Simulation summary

When defect complex of an oxygen vacancy and an added fluorine atom near the a-SiO₂/a-InGaZnO₄ heterointerface (model 2) (0.5 Å from interface 2 on the amorphous InGaZnO₄ side) is calculated with HISS (remark: one site in one model; not checked against measurements), the energy required to remove the F atom to a free neutral atom at fixed defect charge +1 is 6.94 eV.